Simulation summary

Compound & System & Theory & Remark & Core-level Zr 3d binding-energy shift (relative to the same atom without the defect) [eV] \\
\hline
a-ZrO$_{2}$-coated a-Al$_{2}$O$_{3}$ & Zr atom (bonded to 5 O at 2.02 to 2.13 Å; 3.6 Å from the defect's centre; 0.8 Å into the amorphous ZrO2 from the interface) at an O vacancy (charge 0; 4.1 Å into the amorphous ZrO2 from the interface) in a stack & r2SCAN ΔSCF on HSE06 geometries & atoms' shifts narrowly missed their lab check; one small model of the interface; includes a wider rearrangement of the stack & -0.46 \\